We ran r2SCAN+rVV10 on KHgPdCl6 [C2] and found that its absolute value of the spin moment μS at the Pd site (SOC included) is 0.55 μB. We ran r²SCAN on Y5CuAl4 [P4/mmm] and found that its ε1 at 633 nm is 0.64 and its imaginary part of the dielectric function at 633 nm is 29. When Ti2CuAu2 [C2/m] is calculated with r²SCAN, the mean Bader atomic volume of titanium is 10.9 Å³, the mean Bader atomic volume of copper is 14.1 Å³ and the mean Bader atomic volume of gold is 21.7 Å³. When Cu2Fe3Nb(PO4)6 [P1] is calculated with r2SCAN+U, the closest P–O contact distance is 1.50 Å, the closest Nb–O contact distance is 1.90 Å, the closest Fe–O contact distance is 1.91 Å and the closest Cu–O contact distance is 1.99 Å. We ran r2SCAN+rVV10 on NaAgTeSe3 [P21/m] and found that its avg. Bader charge (Na) is 0.85 e, its avg. Bader charge (Ag) is 0.31 e, its avg. Bader charge (Te) is 0.92 e and its avg. Bader charge (Se) is -0.69 e. When Ce(OH)2Cl [P21/m] is calculated with r2SCAN+U, the energy separation between the spin-up and spin-down valence band maxima is 2.48 eV and the CBM offset between the two spin channels is 0.76 eV. When Pt3In2Bi [Cmcm] is calculated with r²SCAN (remark: metallic, and in good metals electrons carry most of the heat), the Pugh's ductility index (B/G) is 3.41, the longitudinal speed of sound is 3.63 km/s, the shear-wave speed cs is 1.67 km/s, the vm is 1.88 km/s, the Debye temp. is 203 K and the κL,min is 0.51 W/m·K. When ZrIr5P [P4/mmm] is calculated with r²SCAN, the intensity reflection coefficient at 450 nm is 53 %, the intensity reflection coefficient at 550 nm is 45 %, the intensity reflection coefficient at 633 nm is 48 % and the intensity reflection coefficient at 650 nm is 49 %. We ran r²SCAN on Ru4Al3Si [P4/mmm] and found that its interband part of Im ε(ω) at a photon energy of 3 eV is 11 and its interband part of Im ε(ω) at a photon energy of 5 eV is 6.8. When LaNiGaN [P4/nmm] is calculated with r²SCAN, the lightness in the CIE L*a*b* color space is 64, the CIE a* is 2, the CIELAB b* (+ yellow, − blue) is -2 and the CIELAB chroma is 3. We ran r2SCAN+rVV10 on Rb3Sc3HfS8 [R-3m] and found that its mean atomic volume is 25.1 Å³/atom. When C12H14Br2N2O4Zn [P-1] is calculated with r2SCAN with spin–orbit coupling, the spin-orbit-induced spin splitting in the valence band is 0.00 meV, the k-linear spin-splitting coefficient of the valence band is 0.00 eV Å, the conduction-band spin splitting Δc is 0.00 meV and the k-linear conduction-band spin-splitting coefficient is 0.00 eV Å. When Ga2CrS4 [P-1] is calculated with r2SCAN+rVV10, the C24 is -6.1 GPa, the C25 is -0.6 GPa, the C26 is -0.2 GPa, the C34 is -1.0 GPa, the C35 is 0.2 GPa and the C36 is 1.0 GPa. We ran r2SCAN+U+rVV10 on TlFe2Cl8 [C2/m] and found that its mh* (2° from c) is 1.6 m_0, its mh* along b is 6.5 m_0 and its hole effective mass at 2° from the a* axis is 17 m_0. When La4SnAs2Te [P2/m] is calculated with r2SCAN+rVV10, the density of states at the Fermi level is 0.23 per eV per atom. When C16H11OCl [P1] is calculated with r2SCAN+rVV10, the EFG Vzz (O) is -15.8 ×10²¹ V/m², the EFG asymmetry parameter η at the O site is 0.09, the magnitude of CQ(O) is 9.79 MHz, the highest O NQR frequency is 2.93 MHz, the EFG Vzz (Cl) is 34.4 ×10²¹ V/m² and the EFG asymmetry parameter η at the Cl site is 0.12.